Calculated properties

With optB86b-vdW, we obtain for ordered SrAuGe$_{0.5}$Si$_{0.5}$ (P4mm, No. 99) a density of states within about 0.2 eV of the Fermi energy of 0.592 states/eV per atom.

Calculations on InAl$_2$PAs$_2$ (I$\bar{4}$m2, No. 119) with LDA yield a V/N of 23.0 Å^3/atom.